DFT-HSE06 predicts that a complex of interstitial N and P replacing N in hexagonal gallium nitride (charge 0, spin 1/2, about Cs symmetry, nucleus: Ga with 4 N at 1.93 to 1.96 Å, 5.07 Å from the atom with the most spin, mean of 2 alike) (remark: the isotropic part lacks core polarization) has an A<sub>iso</sub>(⁶⁹Ga) of 23.8 MHz and a b(⁶⁹Ga) (axial hf term, A∥ = a + 2b) of 1.93 MHz.